ordered PbS0.8Se0.2 [C2/m, No. 12], (010) surface plane, 8.6 Å thin film by PET-OMat-S (machine-learned potential) => surface energy γ 0.24 J m-2
WGeSi [Cmcm, No. 63], (010) surface plane, 4.0 Å thin film by DFT (PBE) => surface energy γ 1.52 J m-2